Hf<sub>3</sub>NbN<sub>4</sub>(11-20) surface (space group R-3m, No. 166), 4.7 Å film
functional: r²SCAN
density of states within about 0.2 eV of the Fermi level: 0.696 states/eV per atom

Sn2Ge3Si3 (space group Amm2), neutral Sn vacancy, 32-atom cell, from the pure elements
functional: r²SCAN
formation energy: 2.19 eV